Computed values

formula & space group & system & method & remark & result \\
\hline
Zn₄Pd₄La₃ & C2/m, no. 12 & Li on the Pd site (next to 3 La and 6 Zn), 1 out of 12 & r²SCAN+SOC & - & density of states within about 0.4 eV of the Fermi level 0.541 states/eV per atom \\
Ga₂Ru₂YC & P4/mmm, no. 123 & Fe on the Ru site, 1 out of 8 & r²SCAN & - & density of states within about 0.4 eV of the Fermi level 0.435 states/eV per atom \\
AlSc₃O & Pmmm, no. 47 & - & GGA-PBEsol & - & density of states within about 0.4 eV of the Fermi level 0.599 states/eV per atom; shear modulus (Hill average) 51.38 GPa; Young's modulus (Hill average) 131.1 GPa; Poisson's ratio (Hill average) 0.276; longitudinal speed of sound in a polycrystal 6.854 km/s; transverse speed of sound in a polycrystal 3.813 km/s \\
Cu₄YMg & F-43m, no. 216 & Ni on the Cu site, 1 out of 16 & r²SCAN & - & density of states within about 0.4 eV of the Fermi level 0.476 states/eV per atom \\
AlCr₅V₆ & Immm, no. 71 & Fe on the vanadium site (next to 2 Al, 6 Cr and 6 V), x_Fe = 16.7% & mBEEF & - & density of states within about 0.4 eV of the Fermi level 0.801 states/eV per atom \\
AgRb₂Br₃Cl & Amm2, no. 38 & Se on the Cl site, x_Se = 25% & GGA-PBEsol & - & density of states within about 0.4 eV of the Fermi level 0.362 states/eV per atom \\
NiSrGe₃ & I4mm, no. 107 & - & rev-vdW-DF2 & - & density of states within about 0.4 eV of the Fermi level 0.337 states/eV per atom \\
Ti2MnRh2AuAl2 & P-4m2 & - & r²SCAN & - & density of states within about 0.4 eV of the Fermi level 0.364 states/eV per atom \\
Pt₄S₅Te₃ & Pm, no. 6 & - & r²SCAN+D3(BJ) & - & density of states within about 0.4 eV of the Fermi level 0.234 states/eV per atom \\
Ge₂Si₅C & Cm, no. 8 & Sn on the Si site (site 4 of 5), 1 out of 30 & HSE & - & density of states within about 0.4 eV of the Fermi level 0.023 states/eV per atom \\
RuNb₃ & Fm-3m, no. 225 & neutral H interstitial, 32-atom simulation cell & r²SCAN+rVV10 & - & density of states within about 0.4 eV of the Fermi level 0.539 states/eV per atom \\
Cu₃SbTe₄ & I-42m, no. 121 & Ag on the Cu site (site 2 of 2), 1 out of 12 & MS1 & - & density of states within about 0.4 eV of the Fermi level 0.375 states/eV per atom \\
ZnPdNbTi & P4mm, no. 99 & neutral antisite Pd on the Nb sublattice, 32-atom simulation cell & r²SCAN & doubtful: the average over energy may be far from the value at the Fermi level itself, and can even change the other way & density of states within about 0.4 eV of the Fermi level 0.737 states/eV per atom \\
Ca4Pd4As3P & Fmm2 & - & r²SCAN & - & density of states within about 0.4 eV of the Fermi level 0.432 states/eV per atom; energy of mixing from CaPdAs and CaPdP in the P-6m2 structure 0.477 meV/atom \\
Al₆Cu₂CoIr & P3m1, no. 156 & - & GGA-PBEsol & - & density of states within about 0.4 eV of the Fermi level 0.286 states/eV per atom; shear modulus (Hill average) 80.88 GPa; Young's modulus (Hill average) 202.6 GPa; elastic constant C11 237.0 GPa; elastic constant C12 93.70 GPa; elastic constant C13 67.74 GPa \\
Bi₂PdRhBa & P-1, no. 2 & - & DFT-LDA & - & density of states within about 0.4 eV of the Fermi level 0.613 states/eV per atom \\
TiMoS2Se2 & Pm & - & HISS & - & density of states within about 0.4 eV of the Fermi level 0.051 states/eV per atom \\
Al₃AuNi₄ & P4/mmm, no. 123 & neutral missing Ni atom, 32-atom simulation cell & r²SCAN & - & density of states within about 0.4 eV of the Fermi level 0.454 states/eV per atom \\
V3Ga2N & P4132 & C substituting for N, 1 in 4 & mBEEF & - & density of states within about 0.4 eV of the Fermi level 0.562 states/eV per atom \\
Cr₂MnTeO₈ & Cmmm, no. 65 & neutral antisite Mn on the Cr sublattice, 24-atom simulation cell & HSE & not the ground state & density of states within about 0.4 eV of the Fermi level 0.015 states/eV per atom; net spin moment of the cell 19 μB; largest spin moment on one atom 3.290 μB \\
Zr3NbCu2 & P4/mmm & neutral Cu vacancy, 24-atom cell & r²SCAN+SOC & - & density of states within about 0.4 eV of the Fermi level 1.151 states/eV per atom \\
Al₄Pt₂Ir & C2/m, no. 12 & - & HSEsol & - & density of states within about 0.4 eV of the Fermi level 0.110 states/eV per atom \\
La6SbTe3S2 & C2/m & Se substituting for S, 1 in 6 & r²SCAN & - & density of states within about 0.4 eV of the Fermi level 0.527 states/eV per atom \\
Ni₄Ru₅CoRh₂ & Cm, no. 8 & - & HSEsol & - & density of states within about 0.4 eV of the Fermi level 0.520 states/eV per atom; spin polarisation near the Fermi level 4.86 %; largest spin moment on one atom 2.195 μB \\